DFT results

With r²SCAN, we obtain for a Zn atom (bonded to 4 O; to 5 O without the defect; 3.73 Å from the defect) at an O vacancy holding one H (charge -1; as H on metal; the missing O was bonded to 4 In; nearest metals In at 1.9 Å, In at 2.0 Å, In at 2.5 Å, In at 2.7 Å and Ga at 3.6 Å) in InGaZnO4 in a low-density amorphous state at 5.53 g/cm³ (remark: not checked against measurements; a learned potential made the glass; metals trap two of the electrons, and in HSE06 such forms are almost never as stable as charge +1; includes a lasting rearrangement of the glass; without the cell's charged background, about 0.2 eV higher per unit of positive charge; with the core hole its sign may differ) an initial-state Zn 1s core-level binding energy shift relative to the Zn average in the defect-free film of -0.41 eV and a change in the atom's initial-state Zn 1s binding energy on introducing the defect of -0.02 eV.

Calculations on a Zn atom (bonded to 4 O; 3.48 Å from the defect) at an O vacancy holding one H (charge -1; as H on metal; the missing O was bonded to 1 In and 3 Zn; nearest metals In at 1.4 Å, Zn at 1.8 Å, Zn at 2.1 Å, Zn at 2.7 Å and Zn at 3.3 Å) in amorphous indium-zinc oxide (1:3 In:Zn) with r²SCAN (remark: not checked against measurements; a learned potential made the glass; it may ionize in a larger cell; metals trap two of the electrons, and in HSE06 such forms are almost never as stable as charge +1; without the cell's charged background, about 0.2 eV higher per unit of positive charge; with the core hole its sign may differ) yield an initial-state Zn 1s core-level binding energy shift relative to the Zn average in the defect-free film of 0.03 eV and a change in the atom's initial-state Zn 1s binding energy on introducing the defect of -0.10 eV.